Simulation summary

| Formula | Symmetry | Functional | Remark | Result |
|---|---|---|---|---|
| Cu4TiSe4 | I-42m | r²SCAN | - | splitting of the top two valence bands 0.00 eV |
| intermetallic CaCu$_4$Al$_8$ | I4/mmm | r²SCAN | - | nearest-neighbour Cu–Al distance 2.55 Å; smallest aluminum–aluminum separation d$_{min}$ 2.67 Å; nearest-neighbour Ca–Al distance 3.05 Å |
| calcium copper zinc silicide CaCuZnSi$_2$ | I$\bar{4}$m2 | r²SCAN | - | ⟨q$_{Bader}$⟩(Ca) 1.39 e; ⟨q$_{Bader}$⟩(Cu) -0.23 e; ⟨q$_{Bader}$⟩(Zn) 0.07 e; ⟨q$_{Bader}$⟩(Si) -0.61 e |
| Ca2Mg5Ag3 | Cmc21 | r²SCAN | - | mean Ca Bader volume 15.8 Å³; mean Mg Bader volume 12.2 Å³; mean Ag Bader volume 47.3 Å³ |
| strontium technetium hydride Sr$_3$TcH$_7$ | P6$_3$/mmc | HSE06 | - | theoretical band gap 2.0 eV |
| barium tungsten nitride BaWN$_3$ | P2$_1$/c | HSE06 | - | theoretical E$_g$ (direct) 2.35 eV; theoretical electronic band gap E$_g$ with SOC included 2.21 eV; theoretical E$_g$^dir (with SOC) 2.24 eV |
| Ho2Zn17 | R-3m | r²SCAN | metallic, and in good metals electrons carry most of the heat | bulk/shear modulus ratio 1.52; longitudinal sound velocity 4.71 km s⁻¹; sound velocity v$_T$ (shear mode) 2.79 km s⁻¹; average elastic wave velocity v$_m$ 3.09 km s⁻¹; Debye temperature (Θ$_D$) 370 K; amorphous limit of the lattice thermal conductivity 0.93 W/(m·K) |
| RaEuHfZrO$_6$ | F$\bar{4}$3m | r²SCAN | - | 300 K effective density of valence-band states N$_V$ 3.7e+21 per cm³; separation of the two highest valence bands in the VBM spin channel 0.00 eV |